Computed values

1. amorphous SiO₂ bearing 4.1 fluorine atoms per square nanometer, O atom (in C3H6O; bonded to C, and to Si of the surface) of reacted acetone (inserted into a surface Si-O bond), coverage = 0.69/nm2: PBEsol ΔSCF on r2SCAN+rVV10 geometries (remark: its lab check passed, but had no case like this; one small patch, and a learned potential made the glass; the surface is metastable, as it has a lower form; other products may be lower) binding energy E_b of the oxygen 1s level with respect to the vacuum level of the surface without adsorbates (calibrated to one measured line) 538.28 eV, O 1s BE shift from the substrate signal -0.50 eV